Calculated properties

With DFT (r2SCAN), we obtain for Mg3Ir3Ga2B (space group P-62m) a density of states at the Fermi energy including spin-orbit interaction of 0.32 per eV per atom.
With r²SCAN+rVV10, we obtain for tetragonal strontium bismuth antimonide Sr4Bi2Sb (space group I-42d) a density of states at the Fermi energy including spin-orbit interaction of 0.44 per eV per atom.
With r²SCAN+U, we obtain for NiPtNbO6 (space group P42nm) a density of states at the Fermi energy including spin-orbit interaction of 0.43 per eV per atom.
Calculations on orthorhombic thorium rhodium boride Th2RhB10 (space group Pbam) with DFT (r2SCAN) yield a density of states at the Fermi energy including spin-orbit interaction of 0.17 per eV per atom.